Within rVV10, C2H18ZnN2O12S2 (P-1) (P = 1 GPa) is found to have a conduction-band effective mass of 0.75 m_0.
Within HSE06+D3(BJ), C2H4N4 (P21/c) is found to have a calculated VBM–CBM gap of 6.15 eV.
Cs3Cl2Br (P-6m2) (under uniaxial strain of -0.8% in the [0001] direction) was studied in GW (G₀W₀@PBE), where its calculated VBM–CBM gap equals 6.93 eV.
Within r2SCAN, Cd5Al2 (I4/mmm) (P = 2.5 GPa) is found to have an a of 3.850 Å, a cell length c of 19.26 Å, a crystal density of 7.164 g/cm³, a mean nearest-neighbor separation of 2.735 Å and an avg. NN distance at the Cd site (14 neighbors) of 3.238 Å.